[r2SCAN+rVV10] hydroxylated (0001) surface of wurtzite ZnO with 5.6 bridging OH groups per nm², band of the rock of CH3 bonded to Si (the highest in wavenumber of 3 such; 3 modes per cell) at the reacting site after the step O-H* + SiMe3(NMe2) → O-SiMe3* + HNMe2, cell area 1.1 nm² (remark: the slab has an unscreened polarization field; the product may have lower forms): band composition (share of the assigned motion) = 74 %